Task: estimate the LDA result for Pb3Cu2O5 (Immm, No. 71) (remark: doubtful: it includes the strain energy of another functional's geometry).
Answer: formation energy -1.02 eV/atom

Q: What does B3LYP give for alpha-CdIn2Se4?
A: The calculated band gap is 1.87 eV.
In experiments on CdIn2Se4 (P-42m), the band gap is 1.61 eV (pseudocubic, 300 K, indirect, optical).

Q: What does SevenNet-0 (machine-learned potential) give for CaUSi4 (C2/c, No. 15)?
A: The transverse speed of sound in a polycrystal is 2.136 km/s and the elastic Debye temperature is 267.4 K.

Task: estimate the PBEsol+DMFT result for CoIr (P3m1, No. 156).
Answer: largest lasting moment of a d shell in the paramagnet 0.772 μB, largest instantaneous moment of a d shell 1.626 μB and mass enhancement of the quasiparticles 1.936

Task: estimate the SCAN result for Pb5S2I6 (C2/m, No. 12).
Answer: hole mass (harmonic mean over directions) 0.787 m_e

Task: estimate the PBEsol result for MgCd2Te3 (C2, No. 5).
Answer: calculated band gap 0.63 eV

Q: What does HSE06 give for CMn2 (P-3m1)?
A: The volume is 11.1 Å³/atom.

Task: estimate the PBEsol result for RuTi4Al5 (P4/mmm, No. 123).
Answer: density of states within about 0.2 eV of the Fermi level 0.843 states/eV per atom, shear modulus (Hill average) 73.90 GPa, Young's modulus (Hill average) 186.0 GPa, elastic constant C11 218.9 GPa, elastic constant C12 68.47 GPa and elastic constant C13 105.8 GPa

Task: estimate the PBEsol result for Cd5STe4 (Imm2, No. 44).
Answer: formation energy -0.41 eV/atom

Q: What does r²SCAN give for BaTiO3 (I4/m, No. 87)?
A: The hole mass (harmonic mean over directions) is 2.245 m_e.

Task: estimate the r²SCAN result for Ga2AlAs3 (I-4m2, No. 119) ((001)-plane biaxial strain: +2.4%).
Answer: calculated smallest direct gap 1.004 eV

Task: estimate the LDA result for MnRhAsO (Pmmn) (spins up-down-up-down) (remark: doubtful).
Answer: energy relative to the parallel start -29.78 meV per Mn atom

Task: estimate the PBEsol result for InGa6P4Sb3 (Cm).
Answer: volume 24.1 Å³/atom

Task: estimate the SevenNet-0 (machine-learned potential) result for Y3Cu2Pd2Ga4 (Cm) (+1.5% biaxial strain in the (001) plane).
Answer: volume 19.0 Å³/atom

Q: What does SCAN+rVV10 give for PbOsF6 (R-3m, No. 166) (remark: doubtful: the average over energy may be far from the value at the Fermi level itself, and can even change the other way)?
A: The density of states within about 0.2 eV of the Fermi level is 0.900 states/eV per atom.

Q: What does WC give for Zn2HgS2Te (Cm, No. 8)?
A: The hole mass (harmonic mean over directions) is 0.179 m_e.

Task: estimate the r²SCAN result for AgFeSnSe4 (Imma, No. 74) ((001) in-plane biaxial strain of +2%, no out-of-plane cell relaxation).
Answer: magnetic moment 0.14 μB/atom

Q: What does HSE06 give for Zn2MoO5 (C2, No. 5)?
A: The calculated smallest direct gap is 3.491 eV.

Task: estimate the PET-OMAD-S (machine-learned potential) result for PtZn8 (I4/mmm) (on the lattice of PtAu8).
Answer: elastic constant C11 20.57 GPa, elastic constant C12 33.57 GPa, elastic constant C13 29.66 GPa, elastic constant C33 46.58 GPa and elastic constant C44 -3.76 GPa

Q: What does PBEsol give for ZrB12 (Fm-3m) (+2.4% biaxial strain in the (111) plane, other dimensions held)?
A: The density of states within about 0.4 eV of the Fermi level is 0.105 states/eV per atom, the energy relative to the unstrained cell is 17.16 meV/atom and the mean in-plane stress, positive in tension is 14.18 GPa.

Q: What does PBEsol give for HfPtCuIn (P4/nmm, No. 129)?
A: The density of states within about 0.4 eV of the Fermi level is 0.321 states/eV per atom and the energy relative to the F-43m order is 60.89 meV/atom.

Task: estimate the PET-OMat-S (machine-learned potential) result for Si3NbC2N2 (R3m, No. 160) (remark: without LO-TO splitting).
Answer: highest zone-center phonon 711 cm-1

Q: What does LAK give for YInOS2 (P4/nmm, No. 129)?
A: The electron effective mass is 0.92 m_e.

Q: What does revTPSS give for PbBi2Te2Se2 (P2/m, No. 10) (-3% strain applied along the [100] axis) (remark: doubtful: the gap is so narrow that the bands may be inverted)?
A: The electron effective mass is 0.26 m_e.